Simulation summary

extra S atom at the dangling bond of a Si atom bound to three O atoms near the interface of SiO$_{2}$ on the (0001) and (000-1) faces of 4H-SiC, in a-SiO$_{2}$ 4.6 Å from interface 1, the Si-face 4H-SiC(0001)/a-SiO$_{2}$ interface; HSE06 (remark: one site in one model; shallow levels aren't counted; a lower structure may be missing); equilibrium charge state for E$_{F}$ = E$_{VBM}$ of 4H-SiC 0.00 e; defect charge state with the Fermi level at the conduction band edge of 4H-SiC -1 e